## Br6 Ge1 Mn2 (No. 162), P-31m chemical order, 33% hetero-pairs
MACE-MPA-0 (machine-learned potential) results
remark: doubtful: it includes the strain energy of another functional's geometry
energy per atom referenced to the P-31m-ordered phase with 67% unlike pairs: 2.007 meV/atom

## HfTi2Te6 (P-31m), P-31m order with 33% unlike pairs
LDA results
remark: doubtful: it includes the strain energy of another functional's geometry
energy per atom referenced to the P-31m-ordered phase with 67% unlike pairs: -0.416 meV/atom

## Pd1 Pt2 Se6 (No. 163)
OFR2 results
remark: doubtful: it includes the strain energy of another functional's geometry
energy per atom referenced to the P-31m-ordered phase with 67% unlike pairs: 2.813 meV/atom